DFT results

OH-terminated amorphous HfO2 (6.7 OH nm⁻²), reaction [C7H7N]H* + Hf(NMe2)4 → [C7H7N]Hf(NMe2)3* + HNMe2 (Hf(NMe2)4 = tetrakis(dimethylamido)hafnium) at a full inhibitor layer of p-toluidine (bound by toluidine + OH* → C7H8N* + H2O; 4.2 per nm²), 1.19 nm² cell, gas at 10 Pa
functional: transition-state theory on HSE06-D3(BJ)//r²SCAN+rVV10
remark: not checked against measurements; from a constrained structure, not a true saddle; one patch of a glass that a learned potential made; the final products' energy is unknown; with estimated vibrations
log10(net TOF / s⁻¹) at 150 °C, without competing reactions: -58.5
log10(net TOF / s⁻¹) at 250 °C, without competing reactions: -48.8
log10(net TOF / s⁻¹) at 350 °C, without competing reactions: -42.2